First-principles data

crystal & symmetry & case & functional & remark & result \\
\hline
InAl2BSb4 & Amm2 & - & BEEF-vdW & - & ΔHf 0.16 eV/atom \\
CsRbOsO2F4 & Cm & - & DFT-HSE06 & doubtful: it includes the strain energy of another functional's geometry & alloy formation enthalpy from the C2/m parent compounds Rb2OsO2F4 and Cs2OsO2F4 5.028 meV per atom \\
Cs2Au2ZnHgTe4 & C222 & - & r2SCAN+D3(BJ)-ATM & - & hole eff. mass (directional harmonic avg.) 0.577 m_e; highest Γ-point phonon frequency of the simulation cell 193.8 cm⁻¹; alloy formation enthalpy from the Cmme parent compounds CsAuHgTe2 and CsAuZnTe2 4.086 meV per atom \\
L10 VIr & P4/mmm & - & RPA@r2SCAN & - & ΔHf -0.54 eV/atom \\
CdAl4As4S & R3m & - & DFT-PBEsol & - & volume per atom 23.1 Å³/atom \\
Mn2FeNi & #25 & - & DFT-PBEsol & - & lowest optical phonon frequency at Γ (imaginary shown as negative) 148.3 cm⁻¹ \\
Sc2MoAl2Ga & #12 & +1.8% [010]/[100] shear strain & PET-OMAD-S (machine-learned potential) & - & energy relative to the unstrained structure 1.191 meV per atom; shear stress τ 1.213 GPa \\
Ba2Al2Se5 & #164 & - & optB88-vdW & without LO-TO splitting & top zone-centre optical mode 424 cm⁻¹ \\
Cs3La3TeS5 & #8 & - & TM & doubtful & hole eff. mass (directional harmonic avg.) 1.419 m_e \\
YbCd2Sb2 & #164 & - & DFT-PBEsol & - & lowest optical phonon frequency at Γ (imaginary shown as negative) 50.01 cm⁻¹ \\
Rb2CuAuC4 & #47 & under an applied pressure of 0.5 GPa & DFT (LDA) & doubtful: it relaxed to a cell whose proportions differ from the given one's by over 8% & volume per atom 22.7 Å³/atom \\
ScInN2 & #12 & - & DFT-PBEsol & doubtful & hole eff. mass (directional harmonic avg.) 0.602 m_e \\
Ir3PtAl4 & #47 & - & DFT-HSE06 & - & lowest optical phonon frequency at Γ (imaginary shown as negative) 89.02 cm⁻¹ \\
InAlN2 & R3m & +0.8% biaxial strain in the (10-10) plane & DFT-PBEsol & - & energy relative to the unstrained structure 1.544 meV per atom; ⟨σ∥⟩ (tension positive) 2.458 GPa \\
SrGaAlSe4 & P4/nbm & - & r2SCAN+D3(BJ) & - & volume per atom 26.4 Å³/atom \\
Ga4PAsSb2 & #25 & uniaxial [010] strain of +1.5% & DFT-r2SCAN & - & computed E_gap 0.30 eV \\